Relaxed structures from a DFT study of Ga on As's site near the interface of Al2O3 on In0.5Ga0.5As(110)

They can include metastable forms and reference structures, such as a clean host or a free molecule. Learned potentials proposed many of the starting structures, and made any amorphous part.

A periodic cell (Al60As53Ga31H4In24O90, charge +2), relaxed in HSE06:
262
Lattice="11.849 0 0 0 12.4576 0 0.4713 -0.3127 30.4117" pbc="T T T"
As 1.646 4.154 0.147
As 1.617 8.248 0.179
As 7.34 8.27 0.17
As 1.63 0.011 0.3
As 7.802 4.145 0.423
Ga 3.088 6.215 0.48
Ga 9.057 1.911 0.633
Ga 8.88 6.463 0.646
Ga 8.928 10.028 0.717
Ga 2.721 10.321 0.802
As 7.736 12.287 0.822
Ga 2.759 2.126 0.869
H 8.562 12.299 2.096
In 0.211 4.147 2.344
In 0.266 8.236 2.418
In 6.05 8.23 2.448
In 6.111 4.182 2.48
As 10.434 6.216 2.542
In 0.158 12.38 2.469
As 10.485 2.049 2.614
As 4.458 2.138 2.634
As 4.438 6.182 2.572
As 4.406 10.277 2.589
As 10.449 10.259 2.628
In 5.835 12.418 2.672
As 1.72 -0.039 4.602
As 7.597 -0.035 4.648
Ga 8.999 2.037 4.62
As 1.689 4.136 4.57
As 7.659 4.122 4.602
Ga 3.119 6.172 4.638
Ga 9.03 6.202 4.603
As 1.738 8.238 4.597
As 7.632 8.26 4.562
Ga 8.988 10.336 4.63
Ga 3.055 2.071 4.69
Ga 3.062 10.332 4.658
In 0.102 8.265 6.625
In 6.04 8.264 6.636
In 0.126 -0.035 6.664
In 6.046 -0.019 6.745
As 10.374 2.03 6.697
In 0.107 4.112 6.651
In 6.061 4.104 6.678
As 4.469 6.174 6.709
As 10.37 6.186 6.693
As 4.469 10.349 6.69
As 10.372 10.352 6.685
As 4.439 2.051 6.766
Ga 3.038 6.193 8.709
Ga 8.978 6.199 8.733
As 1.707 8.276 8.71
As 7.647 8.278 8.714
Ga 3.092 10.34 8.723
Ga 9.018 10.359 8.745
As 1.718 -0.047 8.758
As 7.651 -0.022 8.813
Ga 3.065 2.034 8.833
Ga 9.022 2.043 8.765
As 1.688 4.112 8.782
As 7.64 4.103 8.783
As 4.481 6.133 10.747
In 12.006 -0.029 10.841
In 11.889 4.234 10.84
As 10.316 6.263 10.833
In 6.09 8.249 10.8
In 11.97 8.294 10.767
As 4.497 10.32 10.758
As 10.378 10.367 10.815
In 6.048 -0.034 10.881
As 10.408 2.054 10.858
In 6.072 4.038 10.877
As 4.408 2.019 10.959
Ga 1.649 3.587 12.83
Ga 3.394 6.601 12.831
Ga 3.218 10.319 12.833
Ga 8.941 10.342 12.818
Ga 9.001 2.011 12.898
Ga 8.988 6.18 12.92
As 7.609 8.23 12.935
As 1.713 8.318 12.864
As 1.785 12.315 12.925
As 7.609 -0.028 12.981
As 7.644 4.096 12.972
Ga 3.276 1.816 13.216
As 10.281 10.261 14.842
As 10.467 1.945 14.938
As 4.607 10.359 14.863
In 11.922 12.262 14.888
As 4.395 6.086 14.971
As 10.409 6.212 14.979
In 6.039 8.191 15.042
In 11.978 8.322 14.956
In 6.105 4.027 15.095
In 6.331 -0.091 15.297
As 4.603 1.918 15.275
In 11.827 4.078 15.277
Ga 2.632 6.458 16.695
Ga 3.063 10.308 16.736
As 1.66 -0.097 16.932
Ga 8.967 10.224 16.928
As 7.978 3.801 16.984
Ga 2.867 2.002 17.054
Ga 9.018 6.013 17.057
As 1.412 8.49 17.142
As 7.579 8.058 17.184
As 1.567 4.245 17.299
As 7.888 -0.054 17.415
Ga 9.713 1.712 17.406
H 4.035 10.404 17.977
H 7.136 3.96 18.231
O 3.6 6.618 18.333
O 10.344 9.982 18.3
O 10.894 2.845 18.491
O 3.401 1.45 18.919
O 9.97 5.545 18.88
O 10.51 0.512 19.006
O 4.999 4.054 19.16
Al 11.343 4.469 19.191
Al 10.974 11.345 19.227
Al 2.104 0.127 19.318
Al 3.827 5.284 19.435
Al 3.859 7.845 19.58
Al 7.031 8.444 19.646
O 5.162 9.024 19.582
Al 9.735 9.101 19.738
O 8.044 9.872 19.691
O 0.786 11.18 19.735
O 8.751 7.657 19.867
Al 11.194 1.832 20.01
Al 4.026 2.68 20.021
O 6.26 11.572 20.064
O 2.775 4.092 20.226
O 3.19 11.251 20.236
O 1.117 1.353 20.299
Al 8.984 6.03 20.279
O 2.275 8.343 20.329
Al 4.855 10.609 20.347
O 5.931 2.287 20.442
Al 6.242 4.003 20.438
O 0.678 5.664 20.393
O 7.342 5.376 20.547
O 4.528 6.512 20.531
Al 1.87 10.087 20.538
O 11.278 8.532 20.661
Al 6.3 0.663 20.802
O 10.906 3.594 20.779
O 10.069 10.742 20.764
Al 8.079 11.186 20.788
Al 0.766 7.372 20.898
O 8.036 0.513 21.12
O 6.694 7.943 21.406
Al 1.663 4.602 21.509
Al 5.929 6.32 21.63
O 10.657 1.167 21.688
O 3.539 2.153 21.694
Al 1.856 1.778 21.834
O 5.432 4.507 21.93
O 9.812 5.924 21.888
Al 11.176 9.939 21.986
O 5.197 0.389 22.086
O 4.967 10.173 22.108
Al 9.002 1.394 22.249
O 1.183 9.943 22.155
Al 10.177 4.192 22.284
O 7.745 10.475 22.409
O 1.126 3.199 22.529
O 8.721 3.124 22.624
Al 6.442 9.249 22.57
O 2.621 5.437 22.717
O 0.557 7.043 22.695
O 1.4 0.492 22.982
Al 4.801 1.951 23.027
Al 10.623 7.136 23.024
Al 11.452 0.409 23.076
O 5.182 6.589 23.189
O 10.42 8.864 23.182
O 11.029 11.226 23.299
Al 4.731 11.584 23.256
Al 4.316 5.022 23.364
O 8.935 0.42 23.72
O 11.119 4.378 23.742
Al 1.95 9.653 23.732
O 2.871 8.168 23.831
O 6.427 1.936 23.896
Al 1.954 6.605 23.925
Al 7.939 11.379 23.976
Al 7.563 3.272 24.133
O 4.26 3.405 24.059
O 3.195 10.876 24.149
O 4.066 0.715 24.176
O 6.115 8.725 24.193
O 6.236 11.667 24.188
Al 0.45 2.988 24.321
O 11.161 1.556 24.371
Al 4.506 7.645 24.415
Al 2.324 0.563 24.512
O 10.113 6.702 24.637
Al 10.703 10.026 24.606
O 6.897 4.731 24.66
O 3.578 6.015 24.915
O 0.677 9.672 24.917
O 2.047 2.238 24.968
O 8.855 10.256 24.958
Al 9.485 1.267 25.239
Al 5.965 0.623 25.3
Al 11.222 5.329 25.284
O 8.796 2.9 25.36
O 0.891 6.391 25.392
Al 3.68 2.788 25.598
O 12.076 3.833 25.876
Al 6.536 8.492 25.91
O 7.703 0.436 25.955
Al 3.313 11.032 25.991
O 2.034 -0.207 26.055
O 7.508 6.996 26.072
O 4.803 8.164 26.131
Al 9.255 7.021 26.166
O 4.998 1.795 26.349
Al 6.83 5.298 26.29
O 4.927 11.479 26.303
O 10.759 10.313 26.376
Al 3.762 5.609 26.653
O 2.975 3.985 26.751
O 10.179 5.638 26.769
O 2.507 9.71 26.825
Al 0.64 9.945 26.775
Al 8.969 10.089 26.787
O 10.068 1.404 26.884
O 7.121 9.809 26.92
O 5.353 5.427 27.077
Al 1.165 6.816 27.143
Al 8.964 3.041 27.162
Al 1.307 3.666 27.273
O 9.434 8.363 27.285
O 2.881 6.962 27.436
O 7.709 4.295 27.485
Al 3.719 8.564 27.517
O 12.135 8.273 27.584
Al 7.909 0.329 27.723
Al 5.748 10.729 27.688
Al 1.744 0.311 27.844
O 0.932 1.969 27.833
O 0.725 5.271 27.954
O 0.483 11.451 27.967
O 9.059 11.456 27.978
Al 4.948 1.198 28.094
O 3.386 0.526 28.246
Al 11.071 1.848 28.241
O 6.273 -0.132 28.299
O 8.019 1.978 28.27
O 10.386 3.497 28.317
Al 10.84 5.2 28.353
O 4.72 9.585 28.473
Al 10.651 8.248 28.618
Al 10.706 11.474 28.78
Al 6.928 3.307 28.851
O 5.411 2.554 29.042
O 10.493 6.599 29.351
O 10.677 0.703 29.502
O 10.565 9.806 29.488
H 4.642 5.911 29.75

A periodic cell (Al60As53Ga31H4In24O90, charge +1, net moment 1 μB), relaxed in HSE06:
262
Lattice="11.849 0 0 0 12.4576 0 0.4713 -0.3127 30.4117" pbc="T T T"
As 1.646 4.152 0.167
As 1.625 8.25 0.188
As 7.352 8.268 0.179
As 1.636 0.008 0.309
As 7.808 4.143 0.427
Ga 3.094 6.213 0.491
Ga 9.065 1.911 0.644
Ga 8.892 6.46 0.655
Ga 8.941 10.028 0.722
Ga 2.728 10.319 0.823
As 7.742 12.285 0.827
Ga 2.763 2.123 0.884
H 8.567 12.295 2.102
In 0.22 4.146 2.372
In 0.273 8.235 2.432
In 6.117 4.182 2.494
In 6.061 8.228 2.464
In 0.169 12.379 2.486
As 10.49 2.047 2.625
As 4.464 2.137 2.642
As 4.443 6.183 2.583
As 10.44 6.215 2.554
As 4.414 10.276 2.606
As 10.456 10.26 2.635
In 5.845 12.417 2.691
As 1.729 -0.04 4.617
Ga 9.005 2.038 4.638
As 1.693 4.136 4.597
As 7.664 4.124 4.615
Ga 9.037 6.203 4.622
As 1.738 8.237 4.613
As 7.636 8.261 4.58
Ga 8.998 10.335 4.646
As 7.603 -0.036 4.665
Ga 3.065 2.072 4.707
Ga 3.126 6.175 4.656
Ga 3.07 10.326 4.682
In 0.132 -0.029 6.684
As 10.375 2.034 6.715
In 0.111 4.117 6.688
In 6.067 4.111 6.702
As 4.469 6.176 6.723
As 10.375 6.192 6.711
In 0.112 8.271 6.659
In 6.054 8.258 6.67
As 4.469 10.341 6.714
As 10.378 10.359 6.697
In 6.042 -0.025 6.765
As 4.446 2.052 6.774
As 1.705 8.271 8.742
As 7.66 8.282 8.746
As 1.714 -0.037 8.777
As 7.629 -0.024 8.84
Ga 3.074 2.04 8.849
Ga 9.003 2.036 8.781
As 1.709 4.124 8.816
As 7.639 4.108 8.806
Ga 3.087 6.207 8.766
Ga 8.995 6.195 8.768
Ga 3.081 10.341 8.753
Ga 9.015 10.362 8.758
In 11.872 4.136 10.847
As 4.492 6.214 10.792
In 6.084 8.278 10.822
In 11.983 8.293 10.829
As 4.489 10.349 10.781
As 10.367 10.355 10.822
In 6.014 0.005 10.913
In 11.989 -0.04 10.862
As 10.36 2.019 10.88
In 6.031 4.102 10.882
As 10.351 6.234 10.866
As 4.375 2.067 10.976
Ga 1.981 4.065 12.778
Ga 3.088 6.265 12.815
Ga 8.927 10.35 12.828
Ga 8.953 2.026 12.927
Ga 8.974 6.171 12.925
As 7.612 8.239 12.945
As 1.759 8.31 12.877
Ga 3.199 10.309 12.858
As 1.75 12.291 12.936
As 7.581 -0.024 13.004
As 7.598 4.107 12.995
Ga 3.054 1.883 13.164
As 4.398 6.161 14.935
In 11.985 8.326 14.919
As 10.264 10.253 14.851
As 4.596 10.374 14.884
In 11.886 12.264 14.893
As 10.427 1.938 14.953
As 10.441 6.189 14.95
In 6.026 8.206 15.041
In 6.018 4.08 15.116
As 4.516 1.956 15.198
In 11.853 4.025 15.221
In 6.27 -0.045 15.31
Ga 2.66 6.462 16.661
Ga 3.031 10.288 16.741
As 1.641 -0.1 16.93
Ga 8.944 10.239 16.926
Ga 2.855 2.001 17.033
As 7.944 3.813 16.969
Ga 9.029 6.011 17.018
As 1.387 8.464 17.135
As 7.588 8.058 17.171
As 1.559 4.247 17.28
As 7.845 -0.042 17.427
Ga 9.65 1.732 17.373
H 3.984 10.384 18.003
H 7.168 3.996 18.257
O 3.589 6.619 18.328
O 10.338 9.987 18.294
O 10.863 2.833 18.474
O 3.402 1.443 18.912
O 9.971 5.538 18.866
O 10.493 0.501 19.012
O 4.991 4.05 19.149
Al 11.342 4.453 19.148
Al 10.976 11.344 19.216
Al 2.104 0.127 19.304
Al 3.815 5.279 19.417
Al 3.858 7.841 19.569
Al 7.039 8.433 19.628
O 5.165 9.016 19.579
Al 9.736 9.099 19.727
O 8.044 9.865 19.687
O 0.784 11.177 19.738
O 8.76 7.655 19.875
Al 11.186 1.825 19.985
Al 4.024 2.676 20.005
O 6.259 11.562 20.068
O 2.772 4.085 20.219
O 3.192 11.256 20.243
O 1.113 1.353 20.287
Al 8.99 6.023 20.262
O 2.282 8.346 20.33
Al 4.852 10.601 20.337
O 5.934 2.286 20.429
Al 6.241 4.002 20.416
O 0.688 5.672 20.389
O 7.344 5.373 20.54
O 4.525 6.503 20.522
Al 1.874 10.088 20.532
O 11.281 8.532 20.659
Al 6.303 0.662 20.782
O 10.923 3.594 20.76
O 10.067 10.738 20.761
Al 8.082 11.184 20.775
Al 0.772 7.375 20.886
O 8.037 0.51 21.116
O 6.694 7.937 21.396
Al 1.659 4.602 21.495
Al 5.93 6.315 21.614
O 10.661 1.173 21.684
O 3.543 2.149 21.685
Al 1.857 1.778 21.817
O 5.435 4.5 21.919
O 9.817 5.92 21.877
Al 11.178 9.938 21.975
O 5.213 0.396 22.081
O 4.969 10.172 22.105
Al 9.005 1.392 22.238
O 1.185 9.944 22.151
Al 10.191 4.188 22.264
O 7.748 10.471 22.401
O 1.131 3.197 22.523
O 8.731 3.123 22.615
Al 6.445 9.244 22.555
O 2.619 5.433 22.709
O 0.561 7.049 22.69
O 1.406 0.494 22.972
Al 4.809 1.955 23.012
Al 10.626 7.137 23.008
Al 11.458 0.41 23.064
O 5.184 6.584 23.177
O 10.425 8.865 23.177
Al 4.742 11.588 23.245
Al 4.314 5.019 23.345
O 11.034 11.227 23.292
O 8.937 0.42 23.714
O 11.123 4.375 23.73
Al 1.955 9.655 23.721
O 2.876 8.169 23.825
O 6.435 1.944 23.893
Al 1.956 6.607 23.913
Al 7.945 11.375 23.961
Al 7.578 3.276 24.122
O 4.266 3.406 24.05
O 3.197 10.883 24.14
O 4.074 0.72 24.167
O 6.122 8.72 24.182
O 6.244 11.671 24.185
Al 0.456 2.985 24.308
O 11.168 1.552 24.365
Al 4.512 7.641 24.403
Al 2.333 0.56 24.5
O 10.118 6.701 24.625
Al 10.711 10.027 24.597
O 6.918 4.735 24.654
O 3.58 6.015 24.905
O 0.686 9.674 24.911
O 2.053 2.234 24.962
O 8.861 10.26 24.952
Al 9.494 1.267 25.231
Al 5.98 0.637 25.285
Al 11.226 5.328 25.27
O 8.806 2.901 25.353
O 0.896 6.39 25.384
Al 3.686 2.784 25.586
O 12.082 3.832 25.863
Al 6.542 8.491 25.899
O 2.041 -0.206 26.047
O 7.709 0.445 25.953
Al 3.317 11.029 25.981
O 7.516 6.997 26.068
O 4.809 8.161 26.12
Al 9.264 7.021 26.156
O 5.004 1.793 26.341
Al 6.84 5.296 26.283
O 4.929 11.471 26.299
O 10.766 10.311 26.369
Al 3.768 5.607 26.64
O 2.982 3.982 26.741
O 10.187 5.638 26.759
O 2.513 9.707 26.819
Al 0.646 9.943 26.768
Al 8.976 10.089 26.779
O 10.078 1.404 26.877
O 7.128 9.807 26.911
O 5.36 5.427 27.064
Al 1.171 6.813 27.135
Al 8.972 3.038 27.155
Al 1.312 3.663 27.258
O 9.442 8.362 27.277
O 2.887 6.959 27.427
O 7.716 4.292 27.48
Al 3.727 8.561 27.508
O 12.142 8.271 27.578
Al 7.914 0.329 27.719
Al 5.753 10.726 27.68
Al 1.751 0.311 27.835
O 0.938 1.97 27.826
O 0.732 5.267 27.945
O 0.49 11.45 27.961
O 9.066 11.455 27.971
Al 4.954 1.197 28.086
O 3.391 0.529 28.242
Al 11.077 1.846 28.238
O 6.278 -0.135 28.292
O 8.031 1.976 28.268
O 10.393 3.496 28.309
Al 10.847 5.199 28.345
O 4.732 9.577 28.463
Al 10.656 8.246 28.613
Al 10.713 11.473 28.777
Al 6.941 3.304 28.851
O 5.423 2.553 29.03
O 10.501 6.597 29.343
O 10.685 0.701 29.497
O 10.572 9.805 29.482
H 4.641 5.904 29.754

A periodic cell (Al60As53Ga31H4In24O90), relaxed in HSE06:
262
Lattice="11.849 0 0 0 12.4576 0 0.4713 -0.3127 30.4117" pbc="T T T"
As 1.616 4.137 0.181
As 1.605 8.242 0.197
As 7.348 8.274 0.176
As 1.612 12.447 0.325
As 7.805 4.157 0.437
Ga 3.069 6.197 0.5
Ga 9.061 1.925 0.651
Ga 8.891 6.471 0.661
Ga 8.933 10.043 0.717
As 7.731 12.296 0.825
Ga 2.725 2.105 0.908
Ga 2.706 10.306 0.855
H 8.548 12.304 2.104
In 0.199 4.131 2.396
In 0.254 8.223 2.447
In 6.096 4.165 2.5
In 6.046 8.211 2.465
In 0.144 12.362 2.508
As 10.467 2.032 2.643
As 4.439 2.119 2.65
As 4.421 6.166 2.586
As 10.421 6.204 2.564
As 10.429 10.245 2.644
As 4.394 10.257 2.63
In 5.826 12.401 2.701
As 1.659 4.106 4.619
As 7.633 4.092 4.623
Ga 9.008 6.174 4.634
As 1.714 8.206 4.624
As 7.6 8.229 4.592
As 1.701 12.388 4.634
Ga 3.037 2.045 4.723
Ga 8.979 2.007 4.663
Ga 3.101 6.139 4.668
Ga 3.042 10.295 4.712
Ga 8.964 10.303 4.66
As 7.57 12.392 4.68
As 10.347 1.991 6.732
In 6.03 4.067 6.715
In 11.945 4.074 6.739
As 4.427 6.129 6.739
As 10.344 6.144 6.713
In 6.009 8.216 6.689
In 11.932 8.221 6.673
As 10.351 10.313 6.702
In 0.103 12.384 6.71
In 5.997 -0.069 6.783
As 4.401 2.013 6.792
As 4.424 10.298 6.751
As 7.625 8.235 8.748
As 1.676 -0.09 8.806
As 7.591 -0.091 8.845
Ga 8.964 1.969 8.801
As 7.609 4.047 8.803
Ga 3.034 6.117 8.792
Ga 8.953 6.144 8.77
As 1.672 8.204 8.752
Ga 3.037 10.282 8.808
Ga 8.988 10.307 8.767
Ga 3.01 2.011 8.87
As 1.613 4.066 8.898
As 10.295 6.142 10.842
As 4.482 6.151 10.786
In 6.051 8.216 10.829
In 11.941 8.195 10.838
As 4.444 10.274 10.847
As 10.346 10.284 10.83
In 5.963 -0.065 10.915
In 11.954 -0.093 10.904
As 10.296 1.941 10.887
In 5.985 4.019 10.87
As 4.338 1.989 10.97
In 11.829 4.051 11.073
Ga 1.923 4.013 12.804
Ga 3.123 6.106 12.84
Ga 8.889 10.288 12.825
Ga 8.897 1.907 12.936
Ga 8.894 6.074 12.877
As 1.768 8.18 12.852
Ga 3.143 10.226 12.943
As 7.499 -0.13 13.032
As 7.543 3.999 12.988
As 7.58 8.173 12.951
As 1.765 12.26 12.957
Ga 3.054 1.897 13.198
In 11.868 8.161 14.766
As 10.269 10.189 14.818
As 10.342 6.05 14.892
In 11.912 12.188 14.91
As 10.409 1.835 14.957
As 4.424 6.115 14.953
As 4.514 10.245 15.047
In 11.837 3.933 15.107
In 5.998 4.017 15.133
In 6.042 8.138 15.079
As 4.535 1.872 15.216
In 6.228 -0.146 15.377
Ga 2.614 6.338 16.605
Ga 2.773 9.921 16.757
Ga 8.997 10.215 16.913
Ga 2.873 1.918 17.017
As 7.942 3.779 16.98
Ga 9.021 5.983 17.016
As 1.694 12.206 16.975
As 1.094 8.166 17.053
As 1.532 4.137 17.22
As 7.628 8.046 17.187
As 7.876 -0.094 17.437
Ga 9.631 1.737 17.35
O 3.55 6.648 18.247
H 3.486 9.474 18.222
H 7.193 3.893 18.293
O 10.396 10.002 18.293
O 10.833 2.844 18.47
O 3.422 1.466 18.919
O 9.976 5.551 18.851
O 10.523 0.511 19.011
O 4.992 4.114 19.116
Al 11.344 4.461 19.116
Al 11.031 11.366 19.204
Al 2.135 0.147 19.32
Al 3.837 5.375 19.394
Al 3.869 8.003 19.355
Al 7.084 8.483 19.63
O 5.279 9.098 19.576
Al 9.778 9.139 19.731
O 8.095 9.91 19.687
O 0.824 11.205 19.783
O 8.806 7.698 19.881
Al 11.2 1.846 19.969
Al 4.03 2.745 19.977
O 6.305 11.62 20.08
O 2.797 4.157 20.196
Al 9.011 6.061 20.249
O 3.259 11.267 20.207
O 1.135 1.388 20.277
O 2.293 8.371 20.293
O 5.949 2.352 20.424
Al 6.25 4.071 20.372
O 0.696 5.708 20.373
O 4.567 6.649 20.402
Al 4.923 10.636 20.377
O 7.36 5.428 20.511
Al 1.934 10.104 20.528
O 10.954 3.624 20.747
O 11.312 8.57 20.669
Al 6.335 0.728 20.775
O 10.11 10.781 20.759
Al 8.123 11.242 20.758
Al 0.807 7.412 20.855
O 8.069 0.573 21.111
O 6.752 7.988 21.405
Al 1.676 4.653 21.47
Al 5.91 6.404 21.55
O 10.691 1.215 21.68
O 3.564 2.203 21.664
Al 1.88 1.827 21.801
O 5.413 4.591 21.856
O 9.845 5.959 21.864
Al 11.226 9.982 21.964
O 5.241 0.446 22.073
O 5.013 10.218 22.133
Al 9.04 1.445 22.234
Al 10.227 4.234 22.245
O 1.236 9.984 22.15
O 7.784 10.53 22.394
O 1.159 3.245 22.509
O 8.767 3.173 22.612
Al 6.497 9.286 22.559
O 2.635 5.482 22.691
O 0.59 7.09 22.675
O 1.439 0.542 22.961
Al 4.832 2.007 22.988
Al 10.656 7.185 22.985
Al 11.492 0.454 23.054
O 5.182 6.653 23.13
O 10.462 8.914 23.174
Al 4.332 5.077 23.308
O 11.076 11.272 23.289
Al 4.778 11.644 23.252
O 8.969 0.473 23.712
O 11.153 4.418 23.718
Al 1.988 9.704 23.722
O 2.902 8.219 23.831
O 6.464 2.003 23.878
Al 1.978 6.657 23.894
Al 7.98 11.428 23.95
O 4.298 3.462 24.023
Al 7.616 3.33 24.11
O 3.223 10.94 24.14
O 4.105 0.776 24.155
O 6.166 8.757 24.183
O 6.281 11.732 24.187
Al 0.487 3.033 24.292
O 11.203 1.597 24.358
Al 4.541 7.687 24.388
Al 2.365 0.603 24.489
O 6.944 4.783 24.645
O 10.148 6.745 24.609
Al 10.742 10.073 24.588
O 2.084 2.281 24.946
O 3.615 6.058 24.887
O 0.718 9.723 24.911
O 8.891 10.313 24.945
Al 9.531 1.319 25.225
Al 6.024 0.709 25.269
O 8.839 2.952 25.347
Al 11.257 5.373 25.253
O 0.926 6.434 25.374
Al 3.716 2.836 25.56
O 12.112 3.877 25.849
O 7.739 0.508 25.95
Al 6.571 8.528 25.899
O 2.068 -0.154 26.041
Al 3.339 11.076 25.981
O 7.547 7.036 26.066
Al 9.296 7.062 26.142
O 4.836 8.201 26.109
O 5.025 1.839 26.327
Al 6.868 5.338 26.277
O 4.95 11.506 26.296
O 10.792 10.349 26.362
Al 3.796 5.652 26.621
O 3.009 4.027 26.724
O 10.221 5.681 26.746
O 2.538 9.752 26.819
Al 0.67 9.982 26.765
Al 9.005 10.13 26.77
O 10.11 1.454 26.872
O 7.157 9.847 26.906
O 5.386 5.473 27.054
Al 1.198 6.853 27.125
Al 9.001 3.081 27.151
Al 1.34 3.703 27.244
O 9.47 8.401 27.267
O 2.914 7.002 27.413
O 7.742 4.333 27.474
Al 3.755 8.601 27.495
O 12.166 8.309 27.572
Al 7.938 0.372 27.714
Al 5.779 10.764 27.672
Al 1.772 0.353 27.825
O 0.96 2.011 27.817
O 0.763 5.306 27.936
O 0.511 11.491 27.954
O 9.092 11.499 27.961
Al 4.971 1.235 28.073
O 3.409 0.566 28.247
Al 11.1 1.889 28.243
O 6.302 -0.094 28.282
O 8.062 2.017 28.264
O 10.418 3.541 28.306
Al 10.876 5.242 28.337
O 4.765 9.607 28.453
Al 10.679 8.281 28.609
Al 6.965 3.341 28.844
Al 10.734 11.51 28.778
O 5.446 2.596 29.003
O 10.518 6.633 29.335
O 10.7 0.737 29.493
O 10.582 9.839 29.477
H 4.604 5.886 29.751
